DFT results

We ran r2SCAN+rVV10 on triclinic C16H17NO5S (P-1, no. 2) and found that its size of the S NMR quadrupolar coupling C_Q is 31.7 MHz and its highest zero-field quadrupole resonance frequency of the S nuclei is 16.1 MHz. When monoclinic Mg3Mo2O10H2 (P21/c, no. 14) is calculated with r²SCAN, the size of the H NMR quadrupolar coupling C_Q is 0.289 MHz and the highest zero-field quadrupole resonance frequency of the H nuclei is 0.217 MHz. When orthorhombic NaKSe (Pnma, no. 62) is calculated with r2SCAN+rVV10, the size of the Na NMR quadrupolar coupling C_Q is 0.571 MHz, the highest zero-field quadrupole resonance frequency of the Na nuclei is 0.286 MHz, the selenium electric field gradient (V_zz) is 2.12 ×10²¹ V/m² and the EFG asymmetry parameter η at the Se site is 0.57. When tetragonal Al2ZnLa3 (P4/mmm, no. 123) is calculated with r²SCAN, the size of the Al NMR quadrupolar coupling C_Q is 3.39 MHz and the highest zero-field quadrupole resonance frequency of the Al nuclei is 1.02 MHz. We ran r²SCAN on triclinic Ga3Ru2La2 (P-1, no. 2) and found that its size of the Ru NMR quadrupolar coupling C_Q is 154 MHz and its highest zero-field quadrupole resonance frequency of the Ru nuclei is 43.5 MHz. We ran r²SCAN on tetragonal AlRu5Sc2Si2 (P4/mbm, no. 127) and found that its size of the Al NMR quadrupolar coupling C_Q is 3.21 MHz, its highest zero-field quadrupole resonance frequency of the Al nuclei is 0.964 MHz, its silicon electric field gradient (V_zz) is 0.56 ×10²¹ V/m² and its EFG asymmetry parameter η at the Si site is 0.93. When rhombohedral SnGa2SrO6 (R-3, no. 148) is calculated with r²SCAN, the size of the O NMR quadrupolar coupling C_Q is 2.31 MHz and the highest zero-field quadrupole resonance frequency of the O nuclei is 0.666 MHz. We ran r2SCAN+U on trigonal NpInCaCl6 (P-31c, no. 163) and found that its size of the In NMR quadrupolar coupling C_Q is 2.97 MHz, its highest zero-field quadrupole resonance frequency of the In nuclei is 0.495 MHz, its chlorine electric field gradient (V_zz) is -3.41 ×10²¹ V/m², its EFG asymmetry parameter η at the Cl site is 0.48, its size of the Cl NMR quadrupolar coupling C_Q is 6.73 MHz and its highest zero-field quadrupole resonance frequency of the Cl nuclei is 3.49 MHz. We ran r2SCAN+rVV10 on orthorhombic Ag2NaCsCl4 (I222, no. 23) and found that its size of the Na NMR quadrupolar coupling C_Q is 0.526 MHz, its highest zero-field quadrupole resonance frequency of the Na nuclei is 0.268 MHz, its silver electric field gradient (V_zz) is -16.1 ×10²¹ V/m², its EFG asymmetry parameter η at the Ag site is 0.32, its chlorine electric field gradient (V_zz) is 10.7 ×10²¹ V/m² and its EFG asymmetry parameter η at the Cl site is 0.21. When orthorhombic Bi3Sr2BaNa3 (Amm2, no. 38) is calculated with r2SCAN+rVV10, the size of the Sr NMR quadrupolar coupling C_Q is 31.5 MHz and the highest zero-field quadrupole resonance frequency of the Sr nuclei is 5.25 MHz. We ran r²SCAN on trigonal CsNaN2H4 (P3221, no. 154) and found that its size of the Na NMR quadrupolar coupling C_Q is 3.75 MHz, its highest zero-field quadrupole resonance frequency of the Na nuclei is 1.90 MHz, its nitrogen electric field gradient (V_zz) is -7.48 ×10²¹ V/m², its EFG asymmetry parameter η at the N site is 0.80, its size of the N NMR quadrupolar coupling C_Q is 3.70 MHz and its highest zero-field quadrupole resonance frequency of the N nuclei is 3.51 MHz. When HfNbV (Imma) is calculated with r²SCAN, the size of the Nb NMR quadrupolar coupling C_Q is 72.6 MHz, the highest zero-field quadrupole resonance frequency of the Nb nuclei is 11.2 MHz, the vanadium electric field gradient (V_zz) is -2.88 ×10²¹ V/m², the EFG asymmetry parameter η at the V site is 0.17, the size of the V NMR quadrupolar coupling C_Q is 3.62 MHz and the highest zero-field quadrupole resonance frequency of the V nuclei is 0.774 MHz. We ran r²SCAN on hexagonal BeLiKF4 (P63, no. 173) and found that its size of the Li NMR quadrupolar coupling C_Q is 0.052 MHz, its highest zero-field quadrupole resonance frequency of the Li nuclei is 0.026 MHz, its beryllium electric field gradient (V_zz) is 0.051 ×10²¹ V/m², its EFG asymmetry parameter η at the Be site is 0.00, its size of the Be NMR quadrupolar coupling C_Q is 0.065 MHz and its highest zero-field quadrupole resonance frequency of the Be nuclei is 0.032 MHz. When LaPd2AsP (P4/nmm) is calculated with r²SCAN, the size of the As NMR quadrupolar coupling C_Q is 87.0 MHz, the highest zero-field quadrupole resonance frequency of the As nuclei is 43.5 MHz, the phosphorus electric field gradient (V_zz) is 0.60 ×10²¹ V/m² and the EFG asymmetry parameter η at the P site is 0.00. When monoclinic CrSbSe4 (C2/m, no. 12) is calculated with r2SCAN+rVV10, the size of the Sb NMR quadrupolar coupling C_Q is 59.3 MHz and the highest zero-field quadrupole resonance frequency of the Sb nuclei is 17.3 MHz. We ran r2SCAN+U on SrCaTiNbO6 (F-43m) and found that its size of the O NMR quadrupolar coupling C_Q is 0.450 MHz and its highest zero-field quadrupole resonance frequency of the O nuclei is 0.134 MHz.